## BaInSb (Pnma)
r2SCAN+rVV10 results
computed band gap: 0.00 eV